Computed values

With diffusion Monte Carlo on cohesion (with LDA's fixed nodes), we obtain for Be4As2S (space group P42/nmc) an atomisation energy per atom calculated with diffusion QMC of 3.61 eV atom⁻¹.